DFT results

r2SCAN+rVV10 gives B2H6 adsorbed on amorphous SiO2 with 4.1 OH per nm² (1.45 nm² cell) (remark: one patch of a glass that a learned potential made; the slab has a lower form) a d(B_ads–H_surf), shortest of 2.43 angstrom and a net molecular charge in the adsorbed state (Bader partitioning) of 0.02 e.